DFT results

NiPd2Zn (P4/mmm), (211) surface by r²SCAN => specific surface energy 1.70 J m⁻²